DFT results

According to r2SCAN, a substitutional In impurity at the Cd site (InCd) (site 4 of 7) in Cd$_{7}$SSe$_{2}$Te$_{4}$ (Cm, monoclinic) (1 of 14 replaced) has a calculated widest band gap in the vicinity of the Fermi level of 0.534 eV and a calculated HOMO-LUMO energy gap ΔE$_{HL}$ of 0.000 eV. At the PBEsol level, a substitutional Sb impurity at the Se site (SbSe) (site 1 of 2) in MgGaAlSe$_{2}$Te$_{2}$ (P1, triclinic) (1 of 10 replaced) shows a ΔE$_{sub}$ of 2.20 eV. According to r2SCAN+D3(BJ)-ATM, CaMg6Zn6 (P6/mmm) has a formation energy of -0.14 eV/atom. According to HSE06, neutral interstitial Hf (Hf$_\text{i}$) in Hf$_{2}$Ta$_{2}$C$_{3}$ (R3m, rhombohedral) (relative to the pure elements, supercell of 28 atoms) (remark: doubtful: it includes the strain energy of another functional's geometry) has an E$_{form}$ of 8.96 eV. At the optB88-vdW level, a neutral vacancy on the Ti sublattice (VTi) in CaTiIr$_{2}$Ge (I-4m2, tetragonal) (cell size N$_{atoms}$ = 25) shows a density of states N(E) averaged over approximately E$_{F}$ ± 0.4 eV of 0.620 states/eV per atom. At the HISS level, the In$_{2}$GaAlSe$_{6}$ (001) surface (C2/c, monoclinic) (d$_{slab}$ = 7.9 Å) shows a calculated band gap of 2.55 eV. According to DD-RSH-CAM, a neutral interstitial O atom (O$_\text{i}$) in Be$_{2}$SeTe (P-4m2, tetragonal) (cell size N$_{atoms}$ = 32) has a calculated widest band gap in the vicinity of the Fermi level of 2.590 eV and a calculated HOMO-LUMO energy gap ΔE$_{HL}$ of 2.590 eV. At the revTPSS level, a neutral vacancy on the Nb sublattice (VNb) (next to 1 C and 5 N) in Nb$_{3}$CN$_{2}$ (Cmc2$_{1}$, orthorhombic) (cell size N$_{atoms}$ = 24) shows a density of states N(E) averaged over approximately E$_{F}$ ± 0.4 eV of 0.348 states/eV per atom. According to vdW-DF-cx, a (110)-oriented film of ZrTiPd$_{2}$ (roughly 13 angstroms thick, using the ordered phase's crystallographic axes, outermost palladium atoms replaced by zinc) has a density of states N(E) averaged over approximately E$_{F}$ ± 0.2 eV of 1.097 states/eV per atom, a spin polarization around the Fermi energy of 10.00 % and a largest local spin magnetic moment μ$_{spin}$ of 1.147 μ_B. At the HSE06 level, a neutral vacancy on the N sublattice (VN) (next to 2 Mo and 4 W) in WMo$_{3}$N$_{2}$ (P-4m2, tetragonal) (relative to the pure elements, supercell of 24 atoms) (remark: doubtful: it includes the strain energy of another functional's geometry) shows an E$_{form}$ of 0.49 eV. According to optB86b-vdW, the cristobalite-type GeO$_{2}$ (101) surface (P4$_{1}$2$_{1}$2, tetragonal) (d$_{slab}$ = 4.1 Å) has a valence band maximum below the vacuum level of 8.43 eV. At the PET-OMat-S (machine-learned potential) level, the Ru$_{2}$IrSi$_{3}$ (101) surface (P4/mmm, tetragonal) (d$_{slab}$ = 8.4 Å) shows a γ$_{surf}$ of 1.70 J/m2. At the PBEsol level, the CaMnRuSi$_{2}$ (100) surface (I-4m2, tetragonal) (d$_{slab}$ = 7.9 Å) shows a work function Φ of 4.16 eV. At the r2SCAN level, Ca2CrPO7 (Cm) (remark: doubtful: differences from other cells or methods may come from unequal k-meshes, smearings or other settings) shows a largest local spin magnetic moment μ$_{spin}$ of 0.807 μ_B. At the r2SCAN level, the ScAsSe (001) surface (Pnma, orthorhombic) (d$_{slab}$ = 9.0 Å) shows a γ$_{surf}$ of 0.65 J/m2. According to r2SCAN, a neutral vacancy on the Ni sublattice (VNi) (12-fold site) in Ni$_{7}$Cu$_{2}$ (P-62m, hexagonal) (cell size N$_{atoms}$ = 27) has an average outward displacement of the defect's nearest neighbors of -0.031 Å and a greatest distance moved by any host atom of 0.241 Å.